First-principles data

Calculations on the (100) surface of rock-salt HfC in Fm-3m (slab: large) with r2SCAN yield an adsorption energy E_ads of O at the r2SCAN level of -0.09 eV.
Calculations on cubic Ba-Ag-Bi compound Ba2AgBi in Fm-3m, No. 225 with r²SCAN+rVV10 yield an enthalpy of formation of -0.79 eV/atom.
With r2SCAN, we obtain for tetragonal NaCuZnSiS4 in I-4, No. 82 a K0 of 63 GPa.
With r²SCAN+rVV10, we obtain for rhombohedral TaN2H2 in R3m, No. 160 (remark: the magnetic order is undecided) a magnetization M of 0.00 μB per atom.